Simulation summary

formula	symmetry	system	functional	remark	result	experiment
ScPb2NbO6	Amm2	-	DFT-r2SCAN	doubtful	conduction-band effective mass 1.04 mₑ	-
Cd2Zn3S2Se3	Imm2	+1.5% biaxial strain in the (001) plane	DFT (LDA)	-	V/N 23 Å3/atom	-
MgZn5S4Se2	P3m1	-	MACE-MPA-0 (machine-learned potential)	without LO-TO splitting	highest optical phonon frequency at Γ 351 1/cm	-
Na4BeAs2	R-3m	-	DFT-PBEsol	doubtful	total (electronic + ionic) dielectric constant 10	-
KBiO2	C2/c	+2% biaxial strain in the (010) plane	PET-MAD-S 1.6+D3(BJ) (machine-learned potential)	-	strain energy per atom 4.682 meV per atom; mean in-plane normal stress in the tension-positive convention 2.004 GPa	-
SrTaN2	R-3m	on the lattice of CaTaN2	DFT-HSE06	-	N(E) within ~0.2 eV of E_F 0.262 states/eV per atom; Fermi velocity averaged over the Fermi surface 7.101 10⁵ m/s	-
Rb3K3TeS2Se3	R3	+1.5% uniaxial strain along [1-100], other dimensions held	HLE17	-	theoretical bandgap energy 1.5 eV	-
TiAuZn2	P4/mmm	-	BLYP	-	ΔH_f -0.3 eV atom⁻¹	-
Ti2NbAu	Fm-3m	-	r²SCAN+SOC	-	N(E) within ~0.2 eV of E_F 0.613 states/eV per atom; Fermi velocity averaged over the Fermi surface 2.710 10⁵ m/s	-
ordered Mg0.5Cd0.5S	R3m	at 3 GPa	DFT-r2SCAN	-	V/N 23 Å3/atom	-
TaAu	Cmme	at 5 GPa	DFT-r2SCAN	-	V/N 17 Å3/atom	-
Ba3NiO4	I4/mmm	-	GAM	-	ΔH_f -1.7 eV atom⁻¹	-
ordered CuAlSe0.5S1.5	C2	-	optB88-vdW+U	-	conduction-band effective mass 0.22 mₑ	-
MnCuAl2	P4/mmm	-	HISS	without LO-TO splitting	highest optical phonon frequency at Γ 345 1/cm	-
HfSnSe2Te2	Pm	-	HSE06+D3(BJ)	-	theoretical bandgap energy 0.0 eV	-
ordered Hg0.25Cd0.25Zn0.5Te	P-4m2	-	PET-OMat-S (machine-learned potential)	-	lowest zone-center optical phonon frequency (negative if imaginary) 27.77 1/cm; κ_l,avg (300 K) 2.063 W/m·K; lattice thermal conductivity κ_⊥ (normal to c) at room temperature 2.392 W/m·K; lattice thermal conductivity parallel to c (300 K) 1.407 W/m·K; isotropic average of the lattice thermal conductivity tensor at room temperature in the absence of isotopic disorder 2.088 W/m·K	-
MgZn2SSe2	Imm2	-	DFT (LDA)	-	V/N 22 Å3/atom	-
Ag2GeTe3	Cmc2_1	-	vdW-DF2	doubtful: the gap is so narrow that the bands may be crossed or inverted	theoretical bandgap energy 0.1 eV	Ag2GeTe3 (phase not stated): band gap 0.25 eV (electrical)
La3YO	Pm-3m	at 1.5 GPa	DFT-PBEsol	without LO-TO splitting	highest optical phonon frequency at Γ 310 1/cm	-
ordered Zr0.5Ti0.5As	P6_3mc	-	AM05	doubtful: it includes the strain energy of another functional's geometry	ΔH_f -1.1 eV atom⁻¹	-
Li2YScSe4	P2/m	-	DFT-PBEsol	doubtful	total (electronic + ionic) dielectric constant 21	-
chalcopyrite CuBSe2	-	+1.5% biaxial strain in the (001) plane	DFT-PBEsol	doubtful	orientationally averaged electronic relative permittivity ε_r,∞ 9.924; static refractive index n(0) averaged over directions 3.150	-
ordered NI0.25Br0.75Cl	P-1	-	rVV10	-	K_0 9 GPa	-
Y2IrNi3	R-3m	on the lattice of Sc2IrNi3	DFT-r2SCAN	-	average nearest-neighbour interatomic distance 2.578 Å; Y-site bond length averaged over the 16 nearest neighbours 2.928 Å	-